DFT results

AgCNO (space group Cmcm, No. 63) was studied in r²SCAN+rVV10, where its heat of formation equals 0.37 eV per atom. AcSnSe3 (space group P21/c) was studied in r²SCAN+rVV10, where its mean atomic volume equals 30.1 Å^3/atom. Within r²SCAN, Rb$_{2}$SrBr$_{4}$ (space group Pbam, No. 55) is found to have a shear elastic modulus of 7 GPa and an E-modulus of 18 GPa. Within r²SCAN+D4, AgHgBr3 (space group P21/m) is found to have a theoretical electronic band gap of 1.45 eV. Within r²SCAN, from the Fermi surface, U$_{2}$Co$_{3}$Si (space group P6$_{3}$/mmc, No. 194) is found to have an average plasma frequency of 2.92 eV. Within r²SCAN, ZrSnTe$_{4}$ (space group Cmc2$_{1}$, No. 36) (element: Sn) is found to have a site-to-site spread in ¹¹⁹Sn isomer shift (δ$_{max}$ − δ$_{min}$) of 0.00 mm/s and a peak separation of the ¹¹⁹Sn quadrupole doublet of 1.64 mm/s. Zn$_{2}$V$_{4}$O$_{9}$ (space group P$\bar{1}$, No. 2) was studied in r²SCAN+U, where its bulk modulus K equals 203 GPa. LiSrYS$_{3}$ (space group C2/m, No. 12) was studied in r²SCAN, where its bulk modulus K equals 59 GPa. Within HSE06, CdAlSbTe (space group R3m, No. 160) is found to have a theoretical minimum direct band gap of 1.75 eV and a theoretical E$_{g}$ (with SOC) of 1.49 eV. Ag$_{2}$SiF$_{6}$ (space group C2/m, No. 12) was studied in r²SCAN+rVV10, where its interband spacing to the next-higher band at the electron band edge equals 3.89 eV, its minimum splitting between the top two valence bands near the VBM equals 0.01 eV, its hole effective mass in the lightest direction equals 6.98 m_0, its m$_{h}$* along the heaviest direction equals 20.6 m_0, its abs(E$_{v}$↑ − E$_{v}$↓) equals 0.00 eV and its splitting between the top two valence bands at the VBM equals 0.12 eV. Within r²SCAN+U, a murdochite-type Ni$_{6}$MnO$_{8}$(311) slab (space group Fm$\bar{3}$m, No. 225) (remark: may be polar) is found to have a specific surface energy of 1.87 J m⁻². Within band alignment (HSE06, as a correction to r²SCAN+rVV10), a Ca$_{3}$TeO$_{6}$(11$\bar{2}$0) slab (space group R$\bar{3}$, No. 148) (remark: from the mean of two faces 0.8 eV apart; about 1.5 eV less on a face of like energy) is found to have a lowest carrier injection barrier from CdTe calculated with the HSE06 hybrid functional of 0.63 eV and a HSE06 hole injection barrier from CdTe at the lowest-energy surface of 0.63 eV. Within r²SCAN, CuSi31B16P16 (space group C2) is found to have a bulk modulus K of 123 GPa. Within r²SCAN+rVV10, V$_\text{S}^{0}$ in Cd$_{3}$ZnS$_{4}$ (space group P$\bar{4}$3m, No. 215) (at the S-rich extreme) is found to have a defect formation enthalpy ΔH$_{f}$ of 2.74 eV. Lu(SeO$_{3}$)F (space group P2$_{1}$/m, No. 11) was studied in r²SCAN, where its net spin moment equals 0.00 μB/atom. Within a learned potential, quasi-harmonic to first order, on a structure that the potential relaxed and DFT didn't, Ca$_{3}$TlBi$_{2}$ (space group Immm, No. 71) is found to have a MLIP-predicted CLTE at T = 300 K, averaged over the three axes of 21.5 ppm/°C, a thermodynamic Grüneisen parameter at 300 K computed with a machine-learned interatomic potential of 1.91, a constant-volume temperature derivative of pressure at 300 K from a machine-learned force field of 2.49 MPa/K, an a-axis CTE at 300 K (MLIP) of 9.7 ppm/°C, an α$_{b}$ (300 K, MLIP) of 23.6 ppm/°C and a MLIP-predicted c-axis CTE at 300 K of 31.1 ppm/°C. Bi$_{2}$GeTe$_{4}$ (space group R$\bar{3}$m, No. 166) (compare: mixture) was studied in BEEF-vdW against the same mixture relaxed again, where its BEEF-vdW decomposition energy ΔE$_{d}$ (compound minus competing-phase mixture) equals 0.0 meV per atom. Within HISS, Na$_{2}$CdSiO$_{4}$ (space group Pc, No. 7) is found to have a band gap calculated with HISS of 5.09 eV and a theoretical difference between the lowest direct and fundamental band gaps (E$_{dir}$ − E$_{g}$) in HISS of 0.09 eV. Cd4TeSeS2 (space group I-4) was studied in r²SCAN+rVV10, where its heat of formation equals -0.69 eV per atom. Within r²SCAN, an Y$_{2}$Cu$_{2}$Cd(201) slab (space group P4/mbm, No. 127) is found to have a workfunction of 3.47 eV. Bi$_{15}$InV$_{16}$O$_{64}$ (space group I$\bar{4}$m2, No. 119) was studied in r²SCAN, where its net spin moment equals 0.00 μB/atom. YZr$_{4}$N$_{5}$ (space group R$\bar{3}$m, No. 166) was studied in r²SCAN, where its mean atomic volume equals 12.5 Å^3/atom. Within RPBE, a SrPd$_{5}$Sn$_{3}$(130) slab (space group Cmcm, No. 63) is found to have a workfunction of 3.88 eV. La$_{7}$Mo$_{7}$O$_{30}$ (space group R$\bar{3}$, No. 148) was studied in r²SCAN+rVV10, where its theoretical minimum direct band gap equals 0.09 eV and its theoretical E$_{g}$ (with SOC) equals 0.09 eV. Lu$_{5}$Ga$_{3}$ (space group P6$_{3}$/mcm, No. 193) was studied in r²SCAN+rVV10, where its calculated density equals 9.58 g cm⁻³, its formation energy ΔE$_{cp}$ relative to the most competing phases equals 26 meV per atom, its crystal binding energy relative to isolated atoms equals 4.56 eV per atom and its electronic density of states at the Fermi level N(E$_{F}$) equals 1.10 per eV per atom. HgZn$_{3}$Te$_{4}$ (space group Pmn2$_{1}$, No. 31) was studied in DD-RSH-CAM with spin-orbit coupling, where its theoretical DD-RSH-CAM minimum direct gap minus fundamental gap equals 0.00 eV. 1T-NbSe$_{2}$ was studied in r²SCAN+rVV10, where its net spin moment equals 0.00 μB/atom. Within r²SCAN, In2Ir2O7 (space group Fd-3m) is found to have a calculated density of 9.62 g cm⁻³, a formation energy ΔE$_{cp}$ relative to the most competing phases of 42 meV per atom, a crystal binding energy relative to isolated atoms of 4.86 eV per atom and an electronic density of states at the Fermi level N(E$_{F}$) of 0.37 per eV per atom. Within optB86b-vdW, Sr$_{3}$Ir (space group Pnma, No. 62) is found to have a heat of formation of -0.19 eV per atom. Experimentally, InGaP2 (R3m) has a band gap of 1.85 eV (CuPt-ordered, 298 K, ordered alloy, smallest gap observed). CuPt-ordered InGaP$_{2}$ was studied in DD-r²SCANH with spin-orbit coupling, where its theoretical electronic band gap equals 1.55 eV. Within r²SCAN, HfZrN (space group P$\bar{3}$m1, No. 164) is found to have a mean atomic volume of 15.9 Å^3/atom. Within B3LYP, Pb$_{8}$Ti$_{15}$GeO$_{48}$ (space group Cm, No. 8) is found to have a theoretical electronic band gap of 2.48 eV.